Computed values

formula  system  method  remark  result
dissociation step *CHCHCHCHCCH → *CHCHCHCH + *CHC on the (100) facet of HfN terminated by both Hf and N  -  RPBE//rev-vdW-DF2  not checked against measurements  reaction energy (each species adsorbed separately) 0.53 eV
the reaction AlH2(acac)* → AlH(acac)* + H* on Al/Cu-terminated θ-CuAl2(101)  acac: acetylacetonate  r2SCAN+rVV10//rev-vdW-DF2  this method puts whole depositions too far uphill  reaction energy (each species adsorbed separately) -0.35 eV
amorphous LaAlO3  reaction Al-O + H2O → Al-OH + H-O of one molecule with one Al-O bond, mean over 3 typical bonds  PBE0-D3(BJ) on r2SCAN+rVV10 geometries  the same calculation in r2SCAN+rVV10 missed its lab check on reaction energies; a learned potential made the glass; the search is unsure in glasses with a metal; many such bonds gave no path; at some sites the attacked bond doesn't fully break  reaction energy (from the free gas and the empty glass, negative if favourable) 0.42 eV
step NH3* + Cl* → NH2* + HCl* on Mo5Si3(110) with Si termination  -  RPBE//rev-vdW-DF2  not checked against measurements  reaction energy (each species adsorbed separately) 0.85 eV
the reaction N2H4* → 2 NH2* on Ru(10-15) precovered with 8.9 NH per nm²  1.35 nm² cell  r2SCAN+rVV10//rev-vdW-DF2  not checked against measurements  reaction energy (each species adsorbed separately) -2.33 eV
H2O2* → 2 OH* step on Ir(111) bearing an adlayer of 2.9 PF3/nm²  1.03 nm² surface supercell  RPBE//rev-vdW-DF2  not checked against measurements  reaction energy (each species adsorbed separately) -1.88 eV
SiBrCH3* fragmentation step giving CH3* + SiBr* on an W(110) slab  -  RPBE//rev-vdW-DF2  not checked against measurements  reaction energy (each species adsorbed separately) -3.39 eV
elementary step SiI2N(CH3)2* → SiIN(CH3)2* + I* on the Si-terminated ZrSi2(021) surface, axes c < a < b  -  optB88-vdW//rev-vdW-DF2  not checked against measurements  reaction energy (each species adsorbed separately) -0.87 eV
decomposition of surface-bound CH3CH2I to surface-bound CH3CHI and H on Rh(111) with 9.9 coadsorbed F atoms per nm²  1.01 nm² surface supercell  RPBE//rev-vdW-DF2  not checked against measurements; an adsorbed state may be short-lived  reaction energy (each species adsorbed separately) 0.81 eV
the reaction C2H6* → C2H5* + H* on Al-terminated Ni2Al3(10-11)  -  r2SCAN+rVV10//rev-vdW-DF2  not checked against measurements  reaction energy (each species adsorbed separately) -0.51 eV
GeSe in non-crystalline form  reaction Ge-Ge + HCl → Ge-Cl + H-Ge of one molecule with one Ge-Ge bond, one selected 2.58 Å bond with a low TS, the attacked Ge bonded to 3 Se and 1 Ge, the leaving Ge bonded to 1 Se and 2 Ge at 93° and 97° to the bond  PBE0-D3(BJ) on r2SCAN+rVV10 geometries  the same calculation in r2SCAN+rVV10 missed its lab check on reaction energies; a learned potential made the glass; the attacked bond doesn't fully break  reaction energy (from the free gas and the empty glass, negative if favourable) 0.25 eV
Co(CH2CHCH2)(CO)3(ads) → Co(CH2CHCH)(CO)3(ads) + H(ads) on the Co(0001) surface  -  rev-vdW-DF2  this method puts whole depositions too far uphill; a ligand is bound by another atom than usual  reaction energy (each species adsorbed separately) -0.42 eV